Computed values

We ran HSE12 on Pt2CuZn (No. 25) and found that its DOS near EF (about ±0.2 eV) is 0.255 states/eV per atom and its average Fermi velocity is 10.16 10⁵ m/s.